Calculated properties

compound & case & theory & remark & result \\
\hline
In-Ga-O in the amorphous phase (In:Ga at. ratio 3:1) & Ga atom (with a share of the trapped electrons; neighbours O at 1.88, 1.90 and 1.95 Å; nearest metal In at 2.61 Å; 2.33 Å from the defect) at interstitial H (charge -1; as a hydroxyl; nearest metals Ga at 2.3 Å, In at 2.4 Å, Ga at 2.6 Å, In at 2.6 Å and In at 3.4 Å) & HSE06 on r²SCAN geometries & such values missed their lab check; a learned potential made the glass; it may ionize in a larger cell; metals trap two of the electrons, and in HSE06 such forms are almost never as stable as charge +1; the sign means little, as η is near 1 & quadrupole coupling C_Q of ⁷¹Ga 17.4 MHz; field-gradient asymmetry η 0.91 \\
Ga-Zn-O in the amorphous phase (Ga:Zn at. ratio 1:1) & Ga atom (bonded to 4 O at 1.79 to 1.96 Å), pristine structure from quench run 3 & r2SCAN & such values missed their lab check; a learned potential made the glass & quadrupole coupling C_Q of ⁷¹Ga 22.9 MHz; field-gradient asymmetry η 0.82 \\
amorphous 1:4:1 indium-gallium-zinc oxide & Ga atom (bonded to 4 O at 1.80 to 1.98 Å), pristine structure from quench run 6 & r2SCAN & such values missed their lab check; a learned potential made the glass & quadrupole coupling C_Q of ⁷¹Ga 28.5 MHz; field-gradient asymmetry η 0.27 \\
amorphous Ga2O3 & Ga atom (bonded to 4 O; 3.96 Å from the defect) at an O vacancy (charge +2; the missing O was bonded to 3 Ga; nearest metals Ga at 2.2 Å, Ga at 2.5 Å, Ga at 2.5 Å, Ga at 3.0 Å and Ga at 3.6 Å) & HSE06 on r²SCAN geometries & such values missed their lab check; a learned potential made the glass; the sign means little, as η is near 1 & quadrupole coupling C_Q of ⁷¹Ga 19.4 MHz \\
amorphous In-Ga-Zn oxide (In:Ga:Zn = 2:3:1) & Ga atom (bonded to 4 O at 1.83 to 1.88 Å) (the highest in coupling of 5 such), defect-free, quenched sample 3 & r2SCAN & such values missed their lab check; a learned potential made the glass & quadrupole coupling C_Q of ⁷¹Ga 17.4 MHz; field-gradient asymmetry η 0.59 \\
In-Ga-O in the amorphous phase (In:Ga at. ratio 1:5) & Ga atom (bonded to 5 O at 1.88 to 2.03 Å), pristine structure from quench run 3 & r2SCAN & such values missed their lab check; a learned potential made the glass & quadrupole coupling C_Q of ⁷¹Ga 10.0 MHz; field-gradient asymmetry η 0.40 \\
amorphous In-Ga oxide (In:Ga = 1:1) & Ga atom (bonded to 4 O at 1.81 to 1.89 Å), defect-free, quenched sample 5 & r2SCAN & such values missed their lab check; a learned potential made the glass & quadrupole coupling C_Q of ⁷¹Ga 21.3 MHz; field-gradient asymmetry η 0.34 \\
amorphous 1:3:2 indium-gallium-zinc oxide & Ga atom (bonded to 4 O; 3.77 Å from the defect) at an O vacancy (charge 0; the missing O was bonded to 2 Ga and 1 Zn; nearest metals Ga at 1.7 Å, Ga at 1.7 Å, Zn at 2.8 Å, Ga at 3.2 Å and Ga at 3.3 Å) & HSE06 on r²SCAN geometries & such values missed their lab check; a learned potential made the glass & quadrupole coupling C_Q of ⁷¹Ga -7.4 MHz \\